{"compound": "erbium-doped HfO2 in the polar Pca2_1 phase, Er on 6.25% of cation sites with compensating V_O on 1.56% of O sites", "system": "stress-free, one quasi-random Hf30Er2O63 cell, single domain, axis 1 the long one and 3 along the polarization as counted from fluorite", "method": "r²SCAN", "remark": "not checked against measurements", "elastic modulus C11 [GPa]": 368, "elastic modulus C22 [GPa]": 397, "elastic modulus C33 [GPa]": 396, "elastic modulus C23 [GPa]": 130, "elastic modulus C13 [GPa]": 111, "elastic modulus C12 [GPa]": 144}
{"compound": "cerium-doped ZrO2 in the polar Pca2_1 phase, Ce on 6.25% of cation sites", "system": "(111) film at +2% biaxial strain, one quasi-random Zr30Ce2O64 cell, single domain, axis 1 the long one and 3 along the polarization as counted from fluorite", "method": "r2SCAN+rVV10", "remark": "not checked against measurements", "elastic modulus C11 [GPa]": 289, "elastic modulus C22 [GPa]": 363, "elastic modulus C33 [GPa]": 360, "elastic modulus C23 [GPa]": 114, "elastic modulus C13 [GPa]": 80, "elastic modulus C12 [GPa]": 105}